MnRh₃Ga₂ [P3̄m1, No. 164], (112̄0) face, 6.3 Å slab; DFT-HSE06; E_vac − EF: 4.59 eV
Ca₃Mg₂Ga [Cmmm, No. 65], (100) face, 8.0 Å slab; DFT-PBEsol; E_vac − EF: 3.18 eV
Te₂As₂Se, Bi replacing Te (Bi_Te) in a sheet, 1 in every 24 substituted; DFT (LDA) (remark: doubtful); E_vac − EF: 5.21 eV
Pt₄Ni₅ [I4/mmm, No. 139], (100) face, 15.6 Å slab; DFT-PBEsol; E_vac − EF: 4.98 eV
YCo₂AlC [Cmcm, No. 63], (100) face, 5.7 Å slab; DFT-r2SCAN; E_vac − EF: 4.25 eV
Ti₅Te₄ [I4/m, No. 87], (110) face, 14.3 Å slab; DFT-PBEsol; E_vac − EF: 3.76 eV
CaNiPN, thin (100)-oriented layer, with a thickness of about 7 Å, orientation given in the ordered crystal's own axes; DFT-PBEsol; E_vac − EF: 3.31 eV
CrAl [P4/nmm], (110) surface, 12.6 Å film; HSEsol; E_vac − EF: 4.67 eV